{"formula": "wurtzite-type Al₀.₇₅Sc₀.₂₅N with yttrium substituted on 8.33% of the cation sites", "case": "unstressed, disorder represented by a single Al₃₂Sc₁₂Y₄N₄₈ quasirandom cell", "xc": "PBEsol", "remark": "the same calculation in r2SCAN+rVV10 missed its lab check", "high-frequency dielectric constant perpendicular to the c axis": 5.49, "high-frequency dielectric constant parallel to the c axis": 5.74}